Computed values

Crystal	Method	Shortest interatomic distance across the interface [Å]	Interface dipole potential [eV]
Bi3Se4(0001) on a TeO2(101) substrate	r2SCAN+rVV10	3.25	-0.0648